Calculated properties

r2SCAN meta-GGA run on (001) O6Sr2TaYb surface (space group #14), terminated by 2 O, with YbTa beneath, from the bulk band edges finished: ionization energy = 5.32 eV
r2SCAN with HSE06 band edges run on N3Sr2V (space group #15), point defect Vac_V, in the growth environment that most promotes this defect (remark: further charges may be stable) finished: defect formation energy E^f for a mid-gap Fermi level = 3.12 eV
HSE06 hybrid DFT run on 2H-tungsten disulfide (space group #194), vanadium incorporated on the tungsten sublattice finished: zero-phonon line for electron capture in charge state 0 = 1.35 eV, lattice reorganization energy λ (e⁻ capture, initial q = 0) = 0.01 eV, free-to-bound emission peak (radiative electron capture, initial q = 0) = 1.34 eV, FWHM at 300 K of the luminescence from electron capture by a centre of charge 0 = 0.05 eV
r2SCAN+rVV10 with HSE06 band edges run on olivine-type Ca2Se4Si, point defect Br_Se, 4c site at fractional coordinates (0.41, 0.25, 0.25), growth optimized for forming this defect finished: formation energy E_f of the defect with charge +1 for a Fermi level at the top of the valence band = -0.64 eV, formation energy E_f of the defect with charge 0 for a Fermi level at the top of the valence band = 1.62 eV, formation energy E_f of the defect with charge -1 for a Fermi level at the top of the valence band = 4.34 eV
r2SCAN meta-GGA run on NiGa5 (space group I4/mcm), (101) surface, ending in half a plane of Ga over Ga finished: mean of the two principal surface stresses (tension positive) = 1.7 N/m
r2SCAN meta-GGA run on NaLuP2S6 (space group P-1), (-112) surface, ending in S (out of 3 S) over S, 2 S (out of 3 S) and S, from the bulk band edges finished: ionization energy = 6.42 eV
r2SCAN with HSE06 band edges run on Ba2Nb2O7 (space group #36), point defect V_O, Wyckoff position 4a (0, 0.3, 0.21) (remark: further charges may be stable) finished: number of unpaired electrons per defect of charge +2 = 0.00, number of unpaired electrons per defect of charge +1 = 1
r2SCAN with HSE06 band edges run on ordered Cd0.5Zn0.5S (space group #33), point defect Ni_Zn finished: FWHM at 300 K of the luminescence from electron capture by a centre of charge +1 = 0.31 eV
r2SCAN with HSE06 band edges run on alpha-tellurium dioxide, point defect H_i, in the growth environment that most promotes this defect finished: formation energy E_f of the defect with charge +1 for a Fermi level at the top of the valence band = -1.48 eV, formation energy E_f of the defect with charge -1 for a Fermi level at the top of the valence band = 4.44 eV
HSE06 hybrid DFT run on beta-gallium oxide (space group #12), S_O-N_O complex finished: E_bind (energy released on pairing) for Fermi level in the middle of the gap = 1.35 eV, E_bind (energy released on pairing) for Fermi level at the conduction band minimum = 0.04 eV, E_bind (energy released on pairing) for neutral defects = 0.03 eV
r2SCAN meta-GGA run on Ga2NiSc (space group #63), Ga–Ni antisite pair, charge: 0 finished: total energy change on exchanging the positions of two nearby atoms = 1.24 eV
r2SCAN+rVV10 with HSE06 band edges run on ordered InAs0.5P0.5 (space group #115), point defect Mg_In, in the growth environment that most promotes this defect finished: formation energy E_f of the defect with charge 0 for a Fermi level at the top of the valence band = 1.01 eV, formation energy E_f of the defect with charge -1 for a Fermi level at the top of the valence band = 1.04 eV
r2SCAN meta-GGA run on U2SbN2 (space group I4/mmm), (101) surface, ending in half a plane of Sb over N finished: Δz of surface Sb (positive away from the slab center) = -0.29 Å
r2SCAN meta-GGA run on (0001) C3Ga2Ti5 surface (space group #166), Ti-terminated, with C beneath and, on the other side, Ga-terminated, with Ti and C beneath finished: γ_avg = 2.22 J/m2, average isotropic surface stress (positive = tensile) = 1.4 N/m
r2SCAN meta-GGA run on AsErPd (space group #62), dilute-limit Si incorporation (remark: it replaces As) finished: enthalpy of dissolution per solute atom at saturation = 1.54 eV, solute misfit volume = -0.9 Å³ per solute atom
r2SCAN with HSE06 band edges run on Ca2HfO6Zr (space group #14), point defect V_Hf finished: number of unpaired electrons per defect of charge +4 = 2, number of unpaired electrons per defect of charge +3 = 1, number of unpaired electrons per defect of charge +2 = 0.00, number of unpaired electrons per defect of charge 0 = 0.00, number of unpaired electrons per defect of charge -4 = 0.00
HSE06 hybrid DFT run on Rb2SrCr2O8 (space group R-3m), (01-12) surface, ending in O over Rb, from the bulk band edges finished: ionization energy = 7.70 eV
DD-RSH-CAM run on ordered Ga0.25Al0.75N (space group #215), point defect V_N finished: E(1-/0) - E_VBM = 4.99 eV, E_CBM - E(1-/0) = 0.50 eV
r2SCAN+rVV10 with HSE06 band edges run on 3R-molybdenum sulfide selenide, point defect S_Mo finished: zero-phonon line for electron capture in charge state 0 = 0.75 eV, lattice reorganization energy λ (e⁻ capture, initial q = 0) = 0.03 eV, free-to-bound emission peak (radiative electron capture, initial q = 0) = 0.71 eV, FWHM at 300 K of the luminescence from electron capture by a centre of charge 0 = 0.10 eV
r2SCAN meta-GGA run on (001) anti-post-perovskite NPV3 surface, V-terminated, with N beneath and, on the other side, VP-terminated, with V beneath finished: γ_avg = 2.32 J/m2, average isotropic surface stress (positive = tensile) = 4.2 N/m
HSE06 hybrid DFT run on tetragonal scheelite bismuth vanadate, vanadium interstitial finished: E(4+/5+) - E_VBM = 1.17 eV, E_CBM - E(4+/5+) = 2.12 eV, E(3+/4+) - E_VBM = 1.25 eV, E_CBM - E(3+/4+) = 2.04 eV, E(2+/3+) - E_VBM = 1.91 eV, E_CBM - E(2+/3+) = 1.38 eV
HSE06 hybrid DFT run on silicon, point defect Se_Si (remark: shallow levels aren't counted) finished: q_max (most positive stable charge) = 2 e, most negative stable charge state = 0 e
r2SCAN+rVV10 run on (111) C10H13O11Pr surface (space group #2), H-terminated, with H2O beneath, from the bulk band edges (remark: 4f levels left out) finished: EA = 3.16 eV
HSE06 hybrid DFT run on Ag2CdGeSe3Te (space group #8), point defect V_Ag finished: E(1-/0) - E_VBM = 0.03 eV, E_CBM - E(1-/0) = 0.66 eV
RPA+ on HSE06's orbitals run on Al2O3, Hf migration by the interstitial mechanism, corundum, charge +2 (remark: this method missed its lab check) finished: migration barrier along [0 0 1] = 2.88 eV
HSE06 hybrid DFT run on C (space group Fd-3m), Al on C's site next to interstitial H finished: E_bind (energy released on pairing) for Fermi level at the valence band maximum = 1.60 eV, E_bind (energy released on pairing) for Fermi level in the middle of the gap = 1.45 eV, E_bind (energy released on pairing) for Fermi level at the conduction band minimum = -1.26 eV, E_bind (energy released on pairing) for neutral defects = 3.23 eV
r2SCAN with HSE06 band edges run on ScTaO4 (space group Pnc2), F on O's site, site 4c at 0.19 0.21 0.29 (remark: further charges may be stable) finished: E(0/1+) - E_VBM = 4.69 eV, E_CBM - E(0/1+) = 0.55 eV
r2SCAN with HSE06 band edges run on tetragonal barium magnesium disilicate, point defect V_O, reduced coordinates (0.36, 0.86, 0.75), position 4e (remark: further charges may be stable; From another starting structure this defect rearranged the whole cell, so a lower form exists, its energies are upper limits, and its levels may be wrong) finished: zero-phonon line energy E_ZPL for capture of a hole by the defect with charge 0 = 3.14 eV, relaxation energy for hole capture in charge state 0 = 1.26 eV, average vibrational quantum for hole capture by a center of charge 0 = 72 meV, HR factor S, lower limit (h⁺ capture, charge state 0) = 17.5, classical activation energy for non-radiative capture of a hole by the defect with charge 0 = 0.70 eV, vertical emission energy for radiative hole capture by the 0 state = 1.88 eV
HSE06 hybrid DFT run on Ag2S2O7 (space group P-1), (010) surface, ending in O over O, from the bulk band edges finished: EA = 3.85 eV
r2SCAN meta-GGA run on (310) C2N3Zr8 surface (space group #12), Zr-terminated, with half a layer of Zr and N beneath finished: γ_surf = 2.18 J/m2
r2SCAN meta-GGA run on Cu2Cd0.25Zn0.75GeS4 (space group #31), randomly mixed alloy finished: volume per atom = 18.9 A^3/atom
r2SCAN with HSE06 band edges run on ordered inverse spinel magnesium orthotitanate, point defect N_O, Wyckoff position 8d at (0.26, 0.48, 0.98), chemical potential limit that minimizes the defect formation energy (remark: further charges may be stable) finished: defect formation energy E^f for a mid-gap Fermi level = 2.24 eV